Calculated properties

Crystal	Theory	Remark	Single-path rate of place exchange between adatom and surface atom at 25 °C [s⁻¹]	Single-path rate of place exchange between adatom and surface atom at 100 °C [s⁻¹]	Single-path rate of place exchange between adatom and surface atom at 250 °C [s⁻¹]	Single-path rate of place exchange between adatom and surface atom at 400 °C [s⁻¹]
a single Cu adatom on Mo(110) with Bi in a quarter of its top layer	transition-state theory on PBEsol with r2SCAN+rVV10's prefactor	not checked against measurements; the added element's arrangement is assumed; the prefactor is assumed, and may be tenfold off	9.6e-10	2.5e-05	2.7	1600
single Cu adatom on Cu(100) with 25% of the surface-layer atoms replaced by Al	transition-state theory on RPBE with r2SCAN+rVV10's prefactor	not checked against measurements; the added element's arrangement is assumed; the prefactor is assumed, and may be tenfold off	0.056	34	49000	2.8e+06
Ni/Ni(1 ML)/Ru(0001) with the overlayer pseudomorphic, single adatom	transition-state theory on r2SCAN+rVV10 with PBEsol's prefactor	not checked against measurements; it's partly embedded in the top layer; the added element's arrangement is assumed; the prefactor is assumed, and may be tenfold off	3.3e+07	3.7e+08	5.9e+09	2.8e+10
a single W adatom on one layer of pseudomorphic Pt on W(110)	transition-state theory on PBEsol with r2SCAN+rVV10's prefactor	not checked against measurements; the added element's arrangement is assumed; the prefactor is assumed, and may be tenfold off	21000	930000	6.9e+07	7.6e+08
isolated Ru adatom on Ta(110) with 25% Ir in the top layer	transition-state theory on PBEsol with r2SCAN+rVV10's prefactor	not checked against measurements; the added element's arrangement is assumed; the prefactor is assumed, and may be tenfold off	0.023	16	26000	1.6e+06